Calculations on triclinic F8MoSn2 in P-1 with r2SCAN+U+rVV10 yield an electron mass within layers of 7.9 m_e, an electron density of states mass of 4.2 m_e, an effective density of conduction states at 300 K of 2.2e+20 per cm³, a distance to the next conduction band of its spin of 1.92 eV, a distance to the conduction bottom of the other spin of 1.05 eV and a hole mass of 3.9 m_e.